Simulation summary

crystal  system  theory  remark  ΔEB(Zn 1s, initial state) with respect to the pristine-film Zn average [eV]  Zn 1s BE shift (initial state only, same atom, defective minus pristine) [eV]
low-density amorphous structure of InGaZnO4 at 4.75 grams per cubic centimetre  Zn atom (bonded to 3 O; 3.61 Å from the defect) at an O vacancy holding one H (charge +1; as H on metal; the missing O was bonded to 2 In and 1 Ga; nearest metals Ga at 1.9 Å, In at 2.4 Å, In at 2.9 Å, Zn at 3.3 Å and Zn at 4.0 Å)  r2SCAN  not checked against measurements; a learned potential made the glass; without the cell's charged background, about 0.2 eV higher per unit of positive charge; with the core hole its sign may differ  0.56  -0.01